DFT results

Q: What does r²SCAN shifted to the HSE06 gap give for Cu3 Er1 O8 Pb2 Sr2 (No. 123) (remark: 4f levels left out)?
A: The theoretical excess of the optical onset over the energy gap is 0.06 eV, the lowest photon energy with direct absorption coefficient α_dir ≥ 10 μm⁻¹ is 2.80 eV, the absorption coefficient at 589 nm from direct transitions is 0.00 per μm and the ideal solar cell efficiency η (thickness L = 0.5 μm, direct absorption) is 15.2 %.